DFT results

S substituting for W at the coincidence interface of tetragonal WSi2(110) with Si-terminated 3C-SiC(111) (interfacial solute density of one atom per 0.71 nm², 4:9 surface cells in coincidence at 0.2°, SiC side strained by -1.7% and -2.5%) was studied in r²SCAN (remark: not checked against measurements; an idealized interface, with no sites tried inside the SiC; includes a transfer of charge that parted faces wouldn't have), where its bulk-to-surface segregation energy (substitutional in WSi<sub>2</sub> to the SiC fracture face, negative when the surface is preferred) equals -6.94 eV.
substitutional B on Si sites at the WSi<sub>2</sub>(110)/TaN(0001) interface (tetragonal WSi<sub>2</sub>, Ta-terminated WC-type TaN) (interfacial solute density of one atom per 0.71 nm², 4:9 surface cells in coincidence at 0.2°, TaN side strained by 3.1% and 2.3%) was studied in r²SCAN (remark: not checked against measurements; an idealized interface, with no sites tried inside the TaN; the host has moments that may be an artifact; the conductor would break within itself first), where its bulk-to-surface segregation energy (substitutional in WSi<sub>2</sub> to the TaN fracture face, negative when the surface is preferred) equals -0.68 eV.
P substituting for W at the coincidence interface of tetragonal WSi2(110) with Ti-terminated TiN(111) (one solute atom per 0.71 nm², matched at 4:9 surface cells, rotated by 0.2°, TiN strained by 1.2% and 0.4%) was studied in r²SCAN (remark: not checked against measurements; an idealized interface, with no sites tried inside the TiN; the conductor would break within itself first), where its E<sub>FS</sub>^seg, bulk WSi<sub>2</sub> substitutional site to WSi<sub>2</sub> fracture surface (negative if bound) equals -4.74 eV.